monoclinic zinc tungsten oxide, +1% equibiaxial strain in (100) by PET-OMat-S+D3(BJ) (machine-learned potential) => strain energy 1.666 meV atom⁻¹, average in-plane normal stress (+ tensile, − compressive) 2.357 GPa
ScVZn2 (space group P4/mmm), +2.4% shear strain between [100] and [001] by MACE-MPA-0 (machine-learned potential) => strain energy 2.034 meV atom⁻¹, shear stress τ 1.667 GPa